Within LDA, a (100)-oriented Rb₂AgAuH₆ surface in I4/mmm, No. 139 (film 5.8 angstroms in thickness) is found to have an electron affinity χ of 2.06 eV.
Within r2SCAN+D3(BJ)-ATM, Na substituting for Mg (site 1 of 2) in Mg3In2Ge3N8 in P-4 (1 in 6) is found to have a computed widest band gap in the vicinity of the Fermi level of 0.908 eV and a computed E_LUMO − E_HOMO of 0.908 eV.